## CO/GaN(10-10)-(OH,H) with one OH on every top Ga and one H on every top N, coverage 1.01 per nm², intact
HSE06-D3//r²SCAN+rVV10 results
remark: not checked against measurements; at best metastable, as a reacted form is lower in r2SCAN+rVV10
adsorption energy (negative if bound): -0.23 eV

## Ru(C2H5)Cp(CO)2 adsorbed on Ru(0001) precovered with 7.5 O per nm², 1.59 nm² cell
r²SCAN+rVV10//rev-vdW-DF2 results
remark: the same calculation in rev-vdW-DF2 missed its lab check on clean surfaces; an adsorbed state may be short-lived
adsorption energy (negative if bound): -2.54 eV
change in adsorption energy from the clean surface (positive if weaker): 0.77 eV

## CF$_4$ over fluorinated rutile TiO$_2$(110) bearing F at 5.2 nm⁻² in terminal and 5.2 nm⁻² in bridging sites, coverage 0.87 per nm², intact
rev-vdW-DF2//r²SCAN+rVV10 results
remark: not checked against measurements; depends on the slab's thickness; the surface is metastable, as it has a lower form
adsorption energy (negative if bound): -0.14 eV

## XeF2 adsorbed on fluorinated rutile SnO2(110), with 4.7 terminal F and 4.7 bridging F per nm², coverage 0.78 per nm², intact
RPBE-D3//r²SCAN+rVV10 results
remark: not checked against measurements; depends on the slab's thickness
adsorption energy (negative if bound): -0.24 eV

## adsorbed B$_2$H$_6$ on bare Cu(100), coverage 0.99 per nm², intact
RPBE results
remark: the same calculation in r2SCAN+rVV10 missed its lab check
adsorption energy (negative if bound): -0.02 eV

## SiF$_2$/c-TaN(100), clean surface, distorted, coverage 0.65 per nm², intact
rev-vdW-DF2 results
remark: the same calculation in r2SCAN+rVV10 missed its lab check; the thin slab distorts; the surface is metastable, as it has a lower form; a bond of the surface opens
adsorption energy (negative if bound): -3.88 eV

## MoOCl$_4$ adsorbed on the Mo(321) surface precovered with 10.8 × 10^14 NH/cm², 1.11 nm² cell
rev-vdW-DF2 results
remark: this method missed its lab check on clean surfaces; the layer rearranges into a higher form than its reference, and a lower one may exist; a pose with a barely broken bond is lower; an adsorbed state may be short-lived
adsorption energy (negative if bound): -3.89 eV

## SiMe3Cl adsorbed on fluorinated rutile GeO2(110), with 5.6 terminal F and 5.6 bridging F per nm², coverage 0.93 per nm², intact
r²SCAN+rVV10 results
remark: not checked against measurements; depends on the slab's thickness
adsorption energy (negative if bound): -0.43 eV

## SrO-terminated tetragonal SrTiO$_3$(001), hydroxylated with 3.3 two-Sr-bridging OH and 3.3 lattice OH per nm², with WF$_6$ adsorbed, coverage 0.83 per nm², intact
rev-vdW-DF2//r²SCAN+rVV10 results
remark: not checked against measurements; the real surface's reconstruction is left out; the surface is metastable, as it has a lower form; a bond of the surface opens
adsorption energy (negative if bound): -2.96 eV

## Co(Me-amd)2 adsorbed on Co/Si-terminated CoSi(100) precovered with 14.1 Si per nm², 1.56 nm² cell, Me-amd: N,N'-dimethylacetamidinate
optB88-vdW//rev-vdW-DF2 results
remark: the same calculation in rev-vdW-DF2 missed its lab check on clean surfaces; the surface itself rearranges
adsorption energy (negative if bound): -4.19 eV

## Ni(iPr-dad)2 adsorbed on Al-terminated NiAl(100), iPr-dad: 1,4-diisopropyl-1,4-diazabutadiene
RPBE//rev-vdW-DF2 results
remark: the same calculation in rev-vdW-DF2 missed its lab check
adsorption energy (negative if bound): 0.00 eV
formation energy (against Ni(s), CH4(g), NH3(g) and H2(g)): 19.50 eV

## P(CH$_3$)$_3$* on Al/Cu-terminated η2-CuAl(001), Miller indices in the b < c < a setting
r²SCAN+rVV10//rev-vdW-DF2 results
remark: the same calculation in rev-vdW-DF2 missed its lab check
adsorption energy (negative if bound): -1.52 eV
formation energy (against CH4(g), PH3(g) and H2(g)): -0.02 eV